crystal; case; functional; remark; ideal interlayer shear strength for sliding from AbA BaB stacking [MPa]
bilayer of H-MoSeTe (Te-Mo-Se from the bottom) on H-MoSeTe (Se-Mo-Te from the bottom) sliding from AbA BaB to AbA CbC stacking; stacking listed bottom to top, anions in uppercase; r²SCAN+rVV10; not checked against measurements; 724